[ωB97M-V/C-PCM//B3LYP-D4 with no outer waters and a literature proton hydration energy] the aqueous half-reaction [CuF(H2O)5]⁺ + e⁻ ⇌ [CuF(H2O)2] + 3 H2O (remark: the same calculation in ωB97M-V/SMD missed its lab check): standard reduction potential vs SHE = 0.54 V
[HSE06] monoclinic hafnium oxide, S_O center, Wyckoff position 4e, coordinated by 3 Hf and 1 O at an average distance of 2.19 Å (remark: a charge may not be stable; the host's gap may be too narrow): transition level above valence band (0/-2) = 5.64 eV, transition level below conduction band (0/-2) = 0.04 eV
[r2SCAN+rVV10] EtSH adsorbed on bare Cu2O(111), coverage 0.81 per nm², intact (remark: distant slab atoms move, so it may depend on the cell's size; the surface is metastable, as it has a lower form): shortest bond from adsorbate S to surface Cu = 2.15 Å, largest change in S-C bond length on adsorption = 0.020 Å
[RPBE//rev-vdW-DF2] NH3 adsorbed on Ni/Si-terminated NiSi(010) (axes b < a < c) (remark: the same calculation in rev-vdW-DF2 missed its lab check): adsorption energy (negative if bound) = -0.60 eV
[PBE0-D3(BJ)//ωB97X-D3(BJ)] gaseous ZrCl2(OMe), name: dichloro(methoxo)zirconium (remark: not checked against measurements): vertical ionization energy = 7.37 eV, adiabatic ionization energy = 7.11 eV, vertical electron affinity = 0.73 eV, adiabatic electron affinity = 0.80 eV, anion vertical detachment energy = 0.85 eV
[HSE06-D3(BJ)//r2SCAN+rVV10] α-quartz SiO2(10-10) with 7.6 vicinal silanols per nm², etch step (*O)3Si(OH) + HF(g) + NH3(g) → (*O)2SiF(OH) + *OH + NH3(g) (HF breaking the Si-O back bond, with NH3 as the proton's relay), cell area 1.31 nm² (remark: not checked against measurements; a better way to the gas may need less): desorption energy of the gaseous product = 0.47 eV
[PBEsol ΔSCF on r2SCAN+rVV10 geometries] gaseous (tert-butylimido)tris(diethylamido)tantalum (Ta(NtBu)(NEt2)3), N atom (bonded to 2 C and Ta; one of 3 alike), isolated molecule (remark: its lab check passed, but lacked some of these elements): core-level N 1s binding energy (from the vacuum level, calibrated to one measured line) = 402.98 eV, core-level N 1s binding-energy shift (relative to N bonded to 3 H in gaseous NH3) = -2.54 eV
[r2SCAN-D4//ωB97X-D3(BJ)] gas-phase electron-impact dissociative ionization e + HfOBr2 → HfOBr⁺ + Br + 2e (remark: not checked against measurements): thermochemical threshold energy at 0 K = 11.98 eV
[r2SCAN+rVV10] H-covered Ge(111) with one adatom bound to each topmost Ge, etch step (*Ge)3GeH + H2O(g) + H2O(g) → (*Ge)3Ge(OH) + H2(g) + H2O(g) (H2O replacing H, with a second H2O as the proton's relay), cell area 1.25 nm²: zero-point correction to the activation barrier (from the adsorbed state) = -0.11 eV, zero-point correction to the transition-state energy (relative to the separated reactants) = 0.03 eV, zero-point correction to the co-adsorption energy of both molecules before reaction = 0.14 eV, zero-point correction to the reaction energy (from the separated reactants to the separated products) = -0.15 eV
[ωB97X-D3(BJ)] gaseous RuH(OSiH3)(chd)(CO)2, chd: 1,3-cyclohexadiene: dipole moment = 5.15 D
[PBEsol ΔSCF on r2SCAN+rVV10 geometries] bare Cu(111) surface, N atom (bonded to 3 C, and to Cu of the surface) of intact adsorbed NMe3, adsorbate coverage of 1.14 per nm² (remark: not checked against measurements): core-level N 1s binding-energy shift (relative to N bonded to 3 C in gaseous NMe3, after adding the adsorbate-free surface's work function) = 0.03 eV
[harmonic transition-state theory on RPBE//rev-vdW-DF2] CH3CH* dissociation to CH3C* and H* on Mo/Si-terminated t-MoSi2(110): log10 of the forward rate constant in s⁻¹ (200 °C) = 12.2, log10 of the forward rate constant in s⁻¹ (300 °C) = 12.4, log10 of the forward rate constant in s⁻¹ (400 °C) = 12.5, log10 of the backward rate constant in s⁻¹ (300 °C, per site at unit coverages) = 6.5
[r²SCAN] a-In–Ga–Zn–O with cation ratio In:Ga:Zn = 1:3:2, Ga atom (neighbours O at 1.85, 1.86 and 1.90 Å; H at 1.62 Å; nearest metal Ga at 2.83 Å; 1.62 Å from the defect) at an O vacancy holding one H (charge 0; as H on metal; the missing O was bonded to 2 Ga and 1 Zn; nearest metals Ga at 1.8 Å, Ga at 1.9 Å, Zn at 2.6 Å, Ga at 3.5 Å and Zn at 3.6 Å) (remark: not checked against measurements; a learned potential made the glass; this method's Ga and In couplings were 30 to 70% too small in two measured radicals; the isotropic part lacks core polarization; this form is never the stable one in HSE06): isotropic ⁶⁹Ga hyperfine coupling = 878 MHz, principal ⁶⁹Ga hyperfine value (smallest in size) = 851 MHz, principal ⁶⁹Ga hyperfine value (middle in size) = 851 MHz, principal ⁶⁹Ga hyperfine value (largest in size) = 931 MHz
[LAK on r2SCAN geometries] amorphous In-Ga oxide (In:Ga = 1:5), In atom (bonded to 5 O; to 6 O without the defect; 2.55 Å from the defect) at an O vacancy holding two H (charge +2; as one H on metal and a hydroxyl; the missing O was bonded to 1 In and 3 Ga; nearest metals Ga at 1.9 Å, Ga at 2.2 Å, Ga at 2.3 Å, In at 2.5 Å and Ga at 3.6 Å) (remark: such values missed their lab check, which had only other elements; a learned potential made the glass): quadrupole coupling C_Q of ¹¹⁵In = -147 MHz
[B3LYP-D4/C-PCM] hydrolytic cleavage by H3O⁺(aq) of the Si–N bond in Si(OSiH3)2(NH2)-NHSiH3 (a molecular model of SiO_xN_y), extra explicit waters: 3, etchant: 1 M, mechanism: associative (remark: this method missed its lab check; ωB97M-V's Si-N barriers are far below those from measured etch rates): Gibbs energy rise at 25 °C (between the two points that set ωB97M-V's barrier) = 29.3 kJ/mol
[r²SCAN] self-trapped holes (a peroxide at charge +2) in amorphous In-Ga oxide (In:Ga = 1:1), on atoms within a few Å of an O site at the top of the valence band, originally bonded to Ga at 1.85 Å, In at 2.06 Å, In at 2.16 Å (remark: a learned potential made the glass; not checked against measurements, and a related check on crystals missed; a single hole may be bound too weakly; one site in one model): transition level below conduction band (+2/+1) = 1.32 eV, transition level below conduction band (+1/0) = 1.63 eV, transition level above valence band (+2/+1) = 0.42 eV, transition level above valence band (+1/0) = 0.11 eV
[r2SCAN-D4/SMD//B3LYP-D4] cleavage of the Ge–Ge bond in the Ge cluster model GeH2(GeH3)-GeH3 by aqueous H2F3⁻, 3 additional explicit water molecules, 1 M etchant, direct pathway without adduct formation (remark: this method missed its lab check; the change with temperature is unreliable; ωB97M-V's barriers for Ge and SiGe are far above those from measured etch rates): log10 of the Eyring rate per bond in s⁻¹ (80 °C, 1 mol/L of etchant) = -9.4
[RPBE//rev-vdW-DF2] reaction H2* + Br* → HBr* + H* on Si-terminated C54-TiSi2(111) (remark: not checked against measurements): reaction energy (each species adsorbed separately) = 0.72 eV
[r²SCAN] NiAl (space group Pm-3m), interstitial H, most stable site, H next to 2 Ni: vibrational energy ħω of H in the fixed host (lowest of three modes) = 83 meV, vibrational energy ħω of H in the fixed host (middle of three modes) = 83 meV, vibrational energy ħω of H in the fixed host (highest of three modes) = 218 meV
[ωB97M-V/C-PCM//B3LYP-D4 with no outer waters and a literature proton hydration energy] aqueous half-reaction [CrF3(H2O)3] + e⁻ ⇌ [CrF3(H2O)]⁻ + 2 H2O (remark: the same calculation in ωB97M-V/SMD missed its lab check; a structure keeps a stray imaginary mode): standard reduction potential vs SHE = -0.64 V
[transition-state theory on r2SCAN+rVV10] non-crystalline Si3N4 with 4.3 surface NH2 and 4.3 surface NH per square nanometer, reaction N-H* + BuCHCH2 → N-(BuCHCH2·H)* (BuCHCH2 = 1-hexene), in-plane cell area 1.16 nm², pressure of the gas 10 Pa (remark: this method missed its lab check on sticking probabilities; its edge-sharing tetrahedra may be unusually reactive; one patch of a glass that a learned potential made; the slab has a lower form): log10 of the net rate per site in s⁻¹, ignoring competing reactions (150 °C) = -18.5, log10 of the net rate per site in s⁻¹, ignoring competing reactions (250 °C) = -15.4, log10 of the net rate per site in s⁻¹, ignoring competing reactions (350 °C) = -13.3, log10 of the net rate per site in s⁻¹, ignoring competing reactions (450 °C) = -11.7
[r²SCAN] LiTaO3 (space group R3c), LiNbO3-type structure, in uniaxial strain normal to (0001), lateral lattice held (remark: not checked against measurements; approximate; only a few wavevectors were tested): true stress at the first instability (an elastic one) = 24.4 GPa, engineering tensile strain at the first instability = 11.1 %
[r2SCAN+rVV10] polar o-HfO2 co-doped on the cation sublattice with Al (6.25%) and Nb (6.25%), (001) growth plane, 0% biaxial strain, disorder represented by a single quasi-random Hf28Al2Nb2O64 supercell: mean Bader charge of Al = 2.60 e, mean Bader charge of Hf = 2.73 e, mean Bader charge of Nb = 2.88 e, mean Bader charge of O = -1.37 e
[RPBE//rev-vdW-DF2] reaction MoCl5(g) + 5/2 HCOOH(g) → Mo(s) + 5/2 CO2(g) + 5 HCl(g) (remark: this method missed its lab check, putting depositions too far uphill): electronic reaction energy = 0.20 eV, reaction free energy with each gas at 1 bar (200 °C) = -2.59 eV, reaction free energy with each gas at 1 bar (300 °C) = -3.08 eV, reaction free energy with each gas at 1 bar (400 °C) = -3.57 eV